Al on Si's site with added H near the interface of nitrided SiO2 on the polar faces of 4H-SiC, 5.8 Å into the 4H-SiC from interface 1, the Si face, (0001), of 4H-SiC against nitrided SiO2; HSE06 (remark: one site in one model; this method missed its lab check); A_iso(C-13) at the site of maximum spin density, q = +1: 28.8 MHz
C on O's site with added F near the interface of amorphous Al2O3 on amorphous InGaZnO4, 1.2 Å into the amorphous InGaZnO4 from interface 1; HSE06 (remark: one site in one model; this method missed its lab check); A_iso(C-13) at the site of maximum spin density, q = +4: 467.9 MHz
C substituting for O together with added H near the amorphous SiO2/amorphous InGaZnO4 interface (structural model 2), 1.9 Å into the amorphous InGaZnO4 from interface 1; HSE06 (remark: one site in one model; this method missed its lab check); A_iso(C-13) at the site of maximum spin density, q = +2: 43.0 MHz